Computed values

Within r²SCAN, HfNbTi2O8 in Pmmm (at 8 GPa) is found to have an electronic density of states near the Fermi level (within about 0.4 eV) of 0.363 states/eV per atom.
Within PBE, GaMg10Tl in C2, monoclinic (under biaxial strain of -4.5% in the (001) plane, other dimensions fixed) is found to have an electronic density of states near the Fermi level (within about 0.4 eV) of 0.371 states/eV per atom, an E_strained − E_unstrained of 27.79 meV/atom and a direction-averaged in-plane stress σ_ip (positive for tension) of -4.848 GPa.
Within r2SCAN+D3(BJ), ordered WS0.75Te1.25 in Pm, monoclinic (-1% uniaxial deformation along [010]) is found to have an electronic density of states near the Fermi level (within about 0.4 eV) of 0.235 states/eV per atom, an E_strained − E_unstrained of 1.151 meV/atom and an applied uniaxial stress (σ > 0 for tension) of -1.566 GPa.
Within PBE, HfN6W5 in P-6m2, hexagonal is found to have an electronic density of states near the Fermi level (within about 0.4 eV) of 0.493 states/eV per atom.
Within PBEsol, AgCoCuPd in P3m1, trigonal (+1.6% (0001) biaxial strain) is found to have an electronic density of states near the Fermi level (within about 0.4 eV) of 0.826 states/eV per atom, a spin polarization near E_F of -59.36 %, a maximum local spin moment of 1.827 μ_B, an E_strained − E_unstrained of 4.670 meV/atom and a direction-averaged in-plane stress σ_ip (positive for tension) of 3.153 GPa.
ordered Zr0.5Ti0.5N in P2/m, monoclinic (+1.2% uniaxial deformation along [001]) was studied in LDA, where its electronic density of states near the Fermi level (within about 0.4 eV) equals 0.372 states/eV per atom.
Within PBE+D3(BJ), ordered W0.5Mo0.5Te2 in P2_1/m, monoclinic ([100]–[010] shear strain: +2.25%) is found to have an electronic density of states near the Fermi level (within about 0.4 eV) of 0.334 states/eV per atom, an E_strained − E_unstrained of 2.060 meV/atom and a σ_shear of 1.203 GPa.
Within PBEsol, Hf6CN5 in P-3m1 is found to have an electronic density of states near the Fermi level (within about 0.4 eV) of 0.279 states/eV per atom.
Si3C2Ge in Cmc21 (at 4 GPa) was studied in PBE+rVV10L (remark: doubtful), where its electronic density of states near the Fermi level (within about 0.4 eV) equals 0.211 states/eV per atom.
Within revPBE, CuO2Zn in P-4m2, tetragonal is found to have an electronic density of states near the Fermi level (within about 0.4 eV) of 0.635 states/eV per atom, a spin polarization near E_F of -49.89 % and a maximum local spin moment of 0.525 μ_B.
SRO in Pnma, orthorhombic (-1.2% (100) biaxial strain) was studied in PBE, where its electronic density of states near the Fermi level (within about 0.4 eV) equals 0.833 states/eV per atom.
MoReS8W2 in P3m1, trigonal (at 8 GPa) was studied in GFN1-xTB (tight binding), where its electronic density of states near the Fermi level (within about 0.4 eV) equals 0.245 states/eV per atom.